Computed values

compound; case; functional; remark; result
the gas-phase dissociation TiMe2 → TiMe + CH3; -; r²SCAN-D4//ωB97X-D3(BJ); not checked against measurements; BDE at 0 K 2.54 eV
non-crystalline MgSiO3; reaction Mg-O + H2O → Mg-OH + H-O of one molecule with one Mg-O bond, single typical site, bond length 2.35 Å, first shell of target Mg: 6 O, of leaving O: 1 Si and 3 Mg, angles to the bond at O: 79°, 113°, 126°; r²SCAN+rVV10; a learned potential made the glass; calculated electronic gap of the cell at k = 0 before the gas molecule enters 4.46 eV
reaction Ru(EtCp)(dmpd)* → Ru(CH3C(CH)CHC(CH2)CH3)(EtCp)* + H* on Ru(0001); dmpd: 2,4-dimethylpentadienyl; harmonic transition-state theory on r²SCAN+rVV10//rev-vdW-DF2; the same calculation in rev-vdW-DF2 missed its lab check on barriers; "300 °C reverse rate constant per site at unit coverages, log10(k/s⁻¹) -16.5; log10 of the reaction probability per gas-surface collision at 300 °C 0.0"
otherwise adsorbate-free Si0.5Ge0.5(001) 2×1 surface, epitaxially strained to Si (−2.0%); reaction H* + H* → H2(g) (recombinative desorption) at neighbouring atoms of two dimers in one row (Si-H and Si-H), slab model with a 2.36 nm² lateral cell; r²SCAN+rVV10; one random arrangement of the alloy; "R(H-H) in the transition-state geometry, new bond 0.85 Å; R(Si-H) in the transition-state geometry, shorter of the two bonds broken 2.05 Å; R(Si-H) in the transition-state geometry, longer of the two bonds broken 2.08 Å; lower limit of the transition-state imaginary frequency 607 cm-1"
amorphous Hf2Si2O5N2; reaction Hf-O + H2O → Hf-OH + H-O of one molecule with one Hf-O bond, at one 2.36 Å bond picked as typical, with the attacked Hf bonded to 6 O and 1 N, and the leaving O to 3 Hf at angles of 91° and 124° to the bond, at the transition state; r²SCAN+rVV10; "a learned potential made the glass; other bonds change too"; "attacked-Hf Bader charge 2.58 e; q_Bader(leaving O) -1.25 e; Bader charge on the O atom of the molecule -1.31 e; net atomic charge of the transferred H from Bader analysis 0.61 e"
CH3NHC on Ni(111); -; RPBE//rev-vdW-DF2; the same calculation in rev-vdW-DF2 missed its lab check; formation energy relative to CH4(g), NH3(g) and H2(g) 2.60 eV
normal spinel MgAl2O4; point defect Ge_Mg; DD-RSH-CAM; the host's gap may be too wide; "transition level ε(+2/0) measured from the VBM 6.24 eV; transition level ε(+2/0) measured down from the CBM 3.00 eV"
gaseous SI2; name: sulfur diiodide; PBE0-D3(BJ)//ωB97X-D3(BJ); -; adiabatic ionization energy (AIE) 8.54 eV
amorphous Ga2O3 (a-Ga2O3); "O atom (bonded to 3 Ga; 3.39 Å from the defect) (the lower in coupling of 2 such) at interstitial H (charge -1; as a hydroxyl; nearest metals Ga at 2.0 Å, Ga at 2.5 Å, Ga at 2.5 Å, Ga at 3.1 Å and Ga at 3.7 Å)"; LAK on r²SCAN geometries; "such values missed their lab check; a learned potential made the glass; metals trap two of the electrons, and in HSE06 such forms are almost never as stable as charge +1"; C_Q(¹⁷O) 5.31 MHz
In-doped polar orthorhombic Hf0.5Zr0.5O2 (Pca2₁) with In on 18.8% of cation sites and charge-compensating vacancies on 4.69% of O sites; fully relaxed, single Hf13Zr13In6O61 SQS; r²SCAN+rVV10; "the polar phase is strongly distorted; a more distorted form of the stress-free polar phase is lower"; "effective coordination number of O 3.4; mean interatomic distance from O to its bonded neighbors 2.143 Å"
reaction CO* → C* + O* on Rh(111) precovered with 4.0 CHC per nm²; slab area 1.01 × 10⁻¹⁴ cm² per cell; rev-vdW-DF2; "the barrier may be too high, as the path starts above the reactants' lowest state; the surface itself rearranges; the layer rearranges into a higher form than its reference, and a lower one may exist"; "breaking C-O bond distance at the TS 1.97 Å; magnitude of the imaginary vibrational wavenumber at the saddle point, slab kept rigid 389 cm-1; total net Bader charge of the adsorbed species in the TS geometry -0.94 e; ΔZPE‡ (forward) -0.05 eV"
nickel replacing aluminum at a Σ5 (210)[001] symmetrical tilt boundary in CsCl-structured NiAl; number of solute atoms per unit GB area = 1.36 nm⁻²; r²SCAN + Landauer transport; "this method missed its lab check on pure metals' clean boundaries; may not be converged"; "ΔγGB (specific resistance change from the clean GB) 0.054 fΩ m²; resistance-area product 0.871 fΩ m²; mean electron reflection probability 47.0 %; area-normalised Landauer conductance, G/A 0.5395 ×10¹⁵ S/m²"